Calculated properties

When ordered BaZr₀.₅Ti₀.₅O₃ [P4/mmm] ((1+1) SL) is calculated with PBEsol (remark: doubtful), the hole mass (harmonic mean over directions) is 1.245 m_e. We ran PBEsol on scheelite-type BaO₄W (remark: doubtful) and found that its hole mass (harmonic mean over directions) is 2.901 m_e. When CsFrH₂Pt [P4/mmm] ((2+2) SL) is calculated with vdW-DF2 (remark: doubtful), the hole mass (harmonic mean over directions) is 3.049 m_e. We ran WC on ScAlTe3 [Imm2] (1 + 1 superlattice) (remark: doubtful) and found that its hole mass (harmonic mean over directions) is 3.649 m_e. We ran r2SCAN on Ba3SrCa4Sn2Si2 [Pm] (1 + 1 superlattice) (remark: doubtful) and found that its hole mass (harmonic mean over directions) is 0.903 m_e. When CsBaSb [P63/mmc] is calculated with HSEsol, the hole mass (harmonic mean over directions) is 0.166 m_e, the shear modulus (Hill average) is 17.08 GPa, the Young's modulus (Hill average) is 41.51 GPa, the elastic constant C11 is 48.77 GPa, the elastic constant C12 is 18.65 GPa and the elastic constant C13 is 11.46 GPa. We ran LDA on ordered Ba₀.₅Ca₀.₅Mg₂Sb₂ [Cmmm] ((1+1) SL) (remark: doubtful: the gap is so narrow that the bands may be inverted) and found that its hole mass (harmonic mean over directions) is 0.344 m_e. When CeO₄Sn [P4/mmm] ((1+1) SL) is calculated with PBEsol (remark: doubtful), the hole mass (harmonic mean over directions) is 1.377 m_e. We ran r2SCAN on cubic CaSiO3 perovskite [Pm-3m] and found that its hole mass (harmonic mean over directions) is 0.885 m_e. We ran LDA+U on Br₆CdCs₂Mn [P6̄m2] ((2+2) SL) (remark: not the ground state; doubtful) and found that its hole mass (harmonic mean over directions) is 0.915 m_e. When cubic CaGeO3 perovskite [Pm-3m] is calculated with HLE17 (remark: doubtful), the hole mass (harmonic mean over directions) is 1.094 m_e. We ran PBEsol on β-CuCNS [R3m] and found that its hole mass (harmonic mean over directions) is 0.632 m_e. When GaReSi [P4/nmm] is calculated with r²SCAN-L (remark: doubtful), the hole mass (harmonic mean over directions) is 0.214 m_e. When ordered K₀.₅Na₀.₅InAs [Cm] ((1+1) SL) is calculated with MS0, the hole mass (harmonic mean over directions) is 0.670 m_e. When Al₂Be₈CoIr [P4̄m2] ((1+1) SL) is calculated with LMBJ (remark: doubtful), the hole mass (harmonic mean over directions) is 0.294 m_e. When BiCs₂SbTe₄ [Pm] ((1+1) SL) is calculated with rMS-RPBEl (remark: doubtful), the hole mass (harmonic mean over directions) is 1.369 m_e.